Computed values

- Tl2O, neutral Tl vacancy defect (VTl) in a sheet, 36-atom cell: r2SCAN+D3(BJ)-ATM (remark: doubtful) cell spin magnetic moment 0.000 Bohr magnetons, maximum local spin moment 0.000 Bohr magnetons
- Ti3SrBa2O9 [Amm2, orthorhombic], N at the O position (NO) (site 3 of 5), 5.56% N: PBEsol cell spin magnetic moment 0.999 Bohr magnetons, maximum local spin moment 0.468 Bohr magnetons
- LiHS [Pmc2_1, orthorhombic], P at the S position (PS) (site 1 of 2), 1 in 8: vdW-DF cell spin magnetic moment 1 Bohr magnetons, maximum local spin moment 0.686 Bohr magnetons
- cubic AlN [F-43m, cubic], C at the N position (CN), 1 in 27: PBEsol cell spin magnetic moment 0.999 Bohr magnetons, maximum local spin moment 0.276 Bohr magnetons
- Sn3SSe5, Bi at the Se position (BiSe) (site 3 of 5) in a sheet, 1 in 15: r²SCAN (remark: doubtful) cell spin magnetic moment 1 Bohr magnetons
- ordered Sn0.5Si0.5O2 [Cmmm, orthorhombic], neutral Si vacancy defect (VSi), under +2% of biaxial strain in the (001) plane ({001} on the underlying tetragonal axes), 24-atom cell: r²SCAN cell spin magnetic moment 4 Bohr magnetons, maximum local spin moment 0.565 Bohr magnetons
- ordered In0.5Ga0.5Se, Cd at the In position (CdIn) in a sheet, 11.1% Cd: PBEsol (remark: doubtful) cell spin magnetic moment 0.500 Bohr magnetons, maximum local spin moment 0.053 Bohr magnetons
- CrCuS2 [R3m, rhombohedral], Ni at the Cu position (NiCu), 1 in 7: PBEsol cell spin magnetic moment 20 Bohr magnetons, maximum local spin moment 2.796 Bohr magnetons
- Si7Ge [P-43m], neutral Si vacancy (next to 1 Ge and 3 Si), 32-atom cell: HSE06 (remark: doubtful) cell spin magnetic moment 0.500 Bohr magnetons, maximum local spin moment 0.102 Bohr magnetons
- ordered Sn0.5GeSi1.5N4 [C2/m, monoclinic], In at the Ge position (InGe), 12.5% In: r²SCAN (remark: doubtful: the moment doesn't fit the electron count, so bands are partly filled on this k-mesh) cell spin magnetic moment 0.778 Bohr magnetons, maximum local spin moment 0.077 Bohr magnetons
- Ruddlesden–Popper Ti2Sr3O7 [I4/mmm, tetragonal], N at the O position (NO) (site 3 of 3), 14.3% N: LAK cell spin magnetic moment 1 Bohr magnetons, maximum local spin moment 0.583 Bohr magnetons
- ordered Hg0.5Zn0.5Se0.5Te0.5 [R3m, rhombohedral], Cu at the Hg position (CuHg), 1 in 7: r²SCAN (remark: doubtful) cell spin magnetic moment 0.249 Bohr magnetons, maximum local spin moment 0.077 Bohr magnetons
- Ge5Si [P3m1, trigonal], P at the Si position (PSi), 1 in 4: PBE+D3(BJ) (remark: doubtful) cell spin magnetic moment 0.325 Bohr magnetons, maximum local spin moment 0.034 Bohr magnetons
- ordered In0.375Al0.625N [P3m1, trigonal], neutral N vacancy defect (VN) (site 2 of 8), 48-atom cell: PBEsol cell spin magnetic moment 1 Bohr magnetons, maximum local spin moment 0.150 Bohr magnetons
- K2MgH4 [I4/mmm], Eu substituting for K, under +3.6% of biaxial strain in the (001) plane, 1 in 18: PBEsol (remark: doubtful) cell spin magnetic moment 7.376 Bohr magnetons, maximum local spin moment 6.614 Bohr magnetons
- layered LiCoO2 [R-3m], Cl substituting for O, 1 in 14: r²SCAN cell spin magnetic moment 1 Bohr magnetons, maximum local spin moment 0.397 Bohr magnetons
- 2H beta-GaSe, Cd at the Ga position (CdGa), 1 in 16: optB88-vdW (remark: doubtful: the moment doesn't fit the electron count, so bands are partly filled on this k-mesh) cell spin magnetic moment 0.535 Bohr magnetons, maximum local spin moment 0.051 Bohr magnetons
- BiTeI [P6_3mc, hexagonal], S at the I position (SI), 1 in 8: r²SCAN (remark: doubtful: the moment doesn't fit the electron count, so bands are partly filled on this k-mesh) cell spin magnetic moment 0.889 Bohr magnetons, maximum local spin moment 0.229 Bohr magnetons
- WSSe [P-3m1, trigonal], neutral W vacancy defect (VW), 24-atom cell: r²SCAN (remark: doubtful: the moment doesn't fit the electron count, so bands are partly filled on this k-mesh) cell spin magnetic moment 1.125 Bohr magnetons, maximum local spin moment 0.173 Bohr magnetons
- SnCoNa2O4 [C2/m, monoclinic], neutral Co vacancy defect (VCo), 32-atom cell: PBE cell spin magnetic moment 9 Bohr magnetons, maximum local spin moment 2.569 Bohr magnetons
- ordered PbZr0.5Ti0.5O3 [Pmm2, orthorhombic], Ta at the Zr position (TaZr), 1 in 4: PBE0 (remark: doubtful) cell spin magnetic moment 0.250 Bohr magnetons, maximum local spin moment 0.053 Bohr magnetons
- ordered In1.5Al0.5O3 [R3, rhombohedral], neutral In vacancy defect (VIn) (site 3 of 3), 40-atom cell: optB88-vdW cell spin magnetic moment 3 Bohr magnetons, maximum local spin moment 0.454 Bohr magnetons
- ordered Ge0.25Si0.75O2 [Immm, orthorhombic], Fe at the Si position (FeSi) (site 2 of 2), 1 in 9: r²SCAN cell spin magnetic moment 2 Bohr magnetons, maximum local spin moment 1.568 Bohr magnetons
- ordered Rb0.5K0.5NbO3 [Amm2, orthorhombic], N at the O position (NO) (site 4 of 4), 16.7% N: PBE cell spin magnetic moment 0.915 Bohr magnetons, maximum local spin moment 0.591 Bohr magnetons